Computed values

At the r2SCAN meta-GGA level, Cs2Cu3ZrF12 (P21/m) shows a magnetisation of 0.041 T.

At the r2SCAN meta-GGA level, ZrNi4Ru (F-43m) shows a magnetisation of 0.41 T and a spin polarisation at Fermi level of -64 %.

At the r2SCAN meta-GGA level, MnFeCo2 (P4/mmm) shows a magnetisation of 2.30 T and a spin polarisation at Fermi level of 46 %.

At the r2SCAN+U level, Tl3WF6 (C2/m) shows a magnetisation of 0.18 T.

According to r2SCAN meta-GGA, BaCuSi4O10 (P4/ncc) has a magnetisation of 0.052 T.

At the r2SCAN meta-GGA level, Na3SrNp2S6 (C2/m) shows a magnetisation of 0.28 T and a spin polarisation at Fermi level of 100 %.

At the r2SCAN meta-GGA level, FeRhAu (Cmcm) shows a magnetisation of 1.09 T and a spin polarisation at Fermi level of -37 %.

At the r2SCAN meta-GGA level, RbKReF6 (P-31c) shows a magnetisation of 0.22 T.

At the r2SCAN meta-GGA level, Y2NiAlSi (Imm2) shows a magnetisation of 0.048 T and a spin polarisation at Fermi level of 48 %.

According to r2SCAN meta-GGA, LaSc2Co (P4/mmm) has a magnetisation of 0.034 T and a spin polarisation at Fermi level of 17 %.

According to r2SCAN+U, MgMn2GaO6 (P1) has a magnetisation of 0.83 T.

According to r2SCAN meta-GGA, Sc2MgMn (P4/mmm) has a magnetisation of 0.38 T and a spin polarisation at Fermi level of -34 %.

At the r2SCAN meta-GGA level, La6Al2Ge (P-62m) shows a magnetisation of 0.16 T and a spin polarisation at Fermi level of 67 %.

At the r2SCAN meta-GGA level, TiV2Pt9 (P4/mmm) shows a magnetisation of 0.20 T and a spin polarisation at Fermi level of 51 %.

According to r2SCAN+U+rVV10, RbLiVCl6 (P312) has a magnetisation of 0.047 T.

At the r2SCAN+U level, BaNiAtO6 (C2) shows a magnetisation of 0.084 T.